transition-state theory on PBE0-D3(BJ) predicts that the gas-phase reaction NiHF → Ni + HF (remark: not checked against measurements) has a log10 of the first-order rate coefficient at the high-pressure limit, in s⁻¹, at 200 °C of -6.9, a log10 of the first-order rate coefficient at the high-pressure limit, in s⁻¹, at 300 °C of -3.4 and a log10 of the first-order rate coefficient at the high-pressure limit, in s⁻¹, at 400 °C of -0.9.
transition-state theory on ωB97M-V//PBE0-D3(BJ) gives the gas-phase reaction BMe2(NHtBu) → BMe2(NH2) + Me2C=CH2 (remark: not checked against measurements) a log10 of the first-order rate coefficient at the high-pressure limit, in s⁻¹, at 200 °C of -23.2, a log10 of the first-order rate coefficient at the high-pressure limit, in s⁻¹, at 300 °C of -16.7 and a log10 of the first-order rate coefficient at the high-pressure limit, in s⁻¹, at 400 °C of -12.1.